DFT results

r2SCAN on HSE06 geometries run on wurtzite ZnO, Cu–Si complex (Cu_Zn–Si_Zn), defect charge +2, electron spin 1/2, point symmetry ~C1 finished: total spin-up minus spin-down population of the Cu atoms = 0.65 electrons, total spin-up minus spin-down population of the O atoms = 0.32 electrons, total spin-up minus spin-down population of the Si atoms = 0.00 electrons, total spin-up minus spin-down population of the Zn atoms = 0.03 electrons
DD-PBE0 on HSE06 geometries run on hafnon (HfSiO4), Cu on the Hf site, net charge +1, spin quantum number 2, approx. C1 local symmetry (remark: a lower, rearranged state exists) finished: total spin-up minus spin-down population of the Cu atoms = 1.08 electrons, total spin-up minus spin-down population of the Hf atoms = -0.02 electrons, total spin-up minus spin-down population of the O atoms = 2.95 electrons, total spin-up minus spin-down population of the Si atoms = -0.02 electrons